Calculated properties

compound; symmetry; case; theory; remark; surface energy [J/m2]
MnN; I4/m; (110) surface, 15.8 Å film; HSE12; doubtful: it includes the strain energy of another functional's geometry; 0.96
Nb8Fe; #69; (010) face, 4.8 Å thick film; HISS; doubtful: it includes the strain energy of another functional's geometry; 2.67